First-principles data

1. TmPt4In (F-43m, cubic): DFT-r2SCAN bulk modulus B_0 184 GPa
2. Sc6ThHf7N14 (R-3, rhombohedral): DFT-r2SCAN bulk modulus B_0 235 GPa
3. WAsPSe2 (P3m1, trigonal): r2SCAN+rVV10 bulk modulus B_0 40 GPa
4. MnAl2O5 (C2/c, monoclinic): DFT-r2SCAN bulk modulus B_0 233 GPa
5. NiIr3 (P6_3/mmc, hexagonal): DFT-r2SCAN bulk modulus B_0 324 GPa
6. Ti2VFe6AlSi2 (Immm, orthorhombic): r2SCAN+rVV10 bulk modulus B_0 250 GPa
7. Ba2Sc2O5 (Pc, monoclinic): DFT-r2SCAN bulk modulus B_0 104 GPa
8. Co4Ni4IrCu3 (P-3m1, trigonal): DFT-r2SCAN bulk modulus B_0 213 GPa
9. K5SnO3 (C2/m): r2SCAN+rVV10 bulk modulus B_0 16 GPa
10. ZnRuN2 (I-42d, tetragonal): DFT-r2SCAN bulk modulus B_0 187 GPa
11. MgNi4P2 (P4_2/mnm, tetragonal): DFT-r2SCAN bulk modulus B_0 175 GPa
12. Pt4Cu3Au12 (R3, rhombohedral): DFT-r2SCAN bulk modulus B_0 174 GPa
13. NiB32As32 (P-43m, cubic): DFT-r2SCAN bulk modulus B_0 140 GPa
14. Sr2Ni2GeP (Cmc2_1, orthorhombic): DFT-r2SCAN bulk modulus B_0 71 GPa
15. IrBe4Al (F-43m, cubic): DFT-r2SCAN bulk modulus B_0 192 GPa
16. LaBeB5 (P4mm, tetragonal): r2SCAN+rVV10 bulk modulus B_0 149 GPa